We ran PBEsol on HSE06 geometries on the V_Al–N_O complex in theta-Al2O3 (charge -1, spin 1/2, on the Al site with 4 O at a mean 1.77 Å and the O site with 3 Al at a mean 1.79 Å, about C1 symmetry, nucleus: Al with 5 O at 1.82 to 1.97 Å and 1 N at 2.02 Å, part of the defect, 2.02 Å from the atom with the most spin) (remark: this charge is never the stable one; the sign means little, as η is near 1) and found that its quadrupole coupling eQVzz/h of ²⁷Al is -5.26 MHz.